Compound	Space group	Case	Functional	Remark	Work function [eV]
TiIrAl2	-	(100) film, about 8 Å thick	DFT-PBEsol	-	4.35
Hf2N3NbZr	R3m	(11-20) surface, 4.8 Å film	DFT (LDA)	-	3.14
Ga2MnS4	R3m	sheet, 2 layers	DFT (LDA)	doubtful	5.76
Bi2PoSe2	R3m	sheet, 3 layers	r²SCAN+D3(BJ)	doubtful	6.16
TaPd	P4/mmm	(110) surface, 9.8 Å film	r²SCAN-L	-	4.21
Y3PtIn5	P-62m	(10-10) surface, 19.2 Å film	DFT-r2SCAN	-	3.71
Ir2MgSn2	-	(10-10) film, about 12 Å thick (on the ordered crystal's own axes), with Pt for the outermost Ir	mTASK	-	4.27
Mo2NbSe6	-	neutral missing Se atom (next to 3 Mo) in a sheet, 27-atom cell	r²SCAN+D3(BJ)	doubtful	5.45
Ni5Ta2	Ibam	(110) surface, 11.0 Å film	DFT-r2SCAN	-	4.53
C4MoW3	Imm2	(100) surface, 7.2 Å film	WC	-	4.29
IrNiO4	-	(010) film, about 12 Å thick ({110} on the underlying tetragonal axes), with S for the outermost O	DFT-PBEsol	-	5.75
IrAu2Zn5	I4/mmm	(100) surface, 8.0 Å film	DFT-PBEsol	doubtful: the cells may differ in a second way, such as a distortion that only some of them made, so their differences needn't come from the stated change	4.25
AsAuC2Ti4	P-6m2	(11-20) surface, 4.6 Å film	DFT-PBEsol	-	3.95
CeIrGe3	I4mm	(100) surface, 4.4 Å film	PBEsol+SOC	-	4.47
CTa2	P-31m	(10-11) surface, 10.1 Å film	vdW-DF3-opt1	-	3.57
AgBi2Pt	P-3m1	(10-10) surface, 11.5 Å film	DFT-HSE06	-	4.13
AsRhSc	P-62m	(10-10) surface, 5.7 Å film	DFT-r2SCAN	-	3.64
CuIn4Pd5	P4/mmm	(110) surface, 9.1 Å film	SOGGA	-	4.55
Bi2CuY	P4/nmm	(100) surface, 9.0 Å film	r²SCAN+SOC	-	3.88
Bi2S2Se	-	As substituting for Se in a sheet, 1 in 7	rMS-RPBEl	-	6.08
PdTa2	Fmmm	(100) surface, 12.7 Å film	DFT-r2SCAN	-	3.94
C2InSZr4	P-6m2	(11-20) surface, 5.0 Å film	HISS	-	3.45
BiNiSn6	C2/m	(110) surface, 10.3 Å film	HISS	-	4.35
C4NZr5	Immm	(010) surface, 7.0 Å film	SG4	-	3.30
Se6Sn2Ta	-	neutral missing Se atom (next to 1 Sn and 2 Ta) in a sheet, 27-atom cell	DFT-HSE06	-	4.97
Zr6C2N	P42/mnm	(001) surface, 10.0 Å film	DFT-PBEsol	-	3.17
Sr2AuIn3	Cm	(010) surface, 7.3 Å film	DFT-HSE06	-	3.54
CoCu4Pt	P-3m1	(10-10) surface, 9.0 Å film	DFT (LDA)	-	4.92
W4Rh5Zn	P4/mmm	(101) surface, 10.9 Å film	AM05	-	3.98
PtRu6	R-3m	(10-11) surface, 9.3 Å film	DFT-r2SCAN	-	4.69
TiW4	I4/m	(110) surface, 5.0 Å film	DFT-r2SCAN	-	4.16
IrRh3	Pmmm	(110) surface, 6.6 Å film	HSEsol+SOC	-	5.20